Computed values

Within a test of r2SCAN+U's magnetic order (no splitting calculated), LiCo2O4 (space group C2/c) is found to have a mean altermagnetic splitting in HSE06 of 0.000 eV.
stannite copper cadmium tin sulfide (space group I-42m) was studied in DFT (r2SCAN), where its net magnetic moment equals 0.00 μB/atom.